First-principles data

According to r2SCAN+D3(BJ)-ATM, KNbO3 [Amm2] (+1.6% biaxial strain in the (010) plane, other dimensions held) has an energy relative to the unstrained cell of 7.458 meV/atom and a mean in-plane stress, positive in tension of 5.529 GPa.
According to r²SCAN, Cu2Ga4As2Se3S [C2] (remark: doubtful: the gap is so narrow that the bands may be inverted) has a mean electron effective mass of 0.06 m_e.